Simulation summary

4H-SiC (space group P63mc), As on Si's site next to Cl on C's site, in its lowest form at each charge by r2SCAN (remark: not checked against measurements) => P_min (q = 0), lowest principal value of the elastic dipole tensor Pij (P > 0 for expansion) 21.1 eV, median of the three elastic dipole tensor eigenvalues for the defect with charge 0 (positive when the crystal tends to expand) 24.8 eV, highest principal component of the elastic dipole tensor, P_max (charge state 0, positive for expansion of the host) 26.5 eV